Computed values

According to ωB97M-V//r2SCAN+rVV10, the reaction O-H* + SiH2I2 → O-SiH2I* + HI at a full inhibitor layer of (dimethylamino)trimethylsilane (bound by SiMe3(NMe2) + H* → SiC3H9* + C2H7N; 0.7 per nm²) on methylated amorphous SiO2 (a model of SiOCH), with 2.8 Si-CH3 and 1.4 OH per nm² (1.45 nm² cell) (remark: not checked against measurements; one patch of a glass that a learned potential made; the slab may have a lower form) has an energy of the transition state with respect to the separated reactants of 0.78 eV, a barrier height measured from the adsorbed state of 1.42 eV, a ΔE‡ shift of the TS level by the inhibitor (inhibited − uninhibited, best site on each) of 0.52 eV, a reaction energy to the adsorbed products, relative to the separated reactants of -0.31 eV and a reaction energy between isolated reactants and isolated products of 0.02 eV.